Simulation summary

compound; theory; VBM of Si3N4 relative to BaTiO3 [eV]; CBM of Si3N4 relative to BaTiO3 [eV]
trigonal Si3N4(10-10)/rhombohedral BaTiO3(11-20) interface; r²SCAN+rVV10 with HSE06 band edges; 1.99; 4.47